Computed values

Task: estimate the rev-vdW-DF2//r2SCAN+rVV10 result for hydroxylated monoclinic HfO2(001) with 7.6×10¹⁴ bridging OH/cm², after adsorbing 0.9×10¹⁴ HF/cm² (1.05 nm² cell).
Answer: ΔV_vac relative to the unmodified surface, referenced to the bulk-like potential in the slab interior -0.27 eV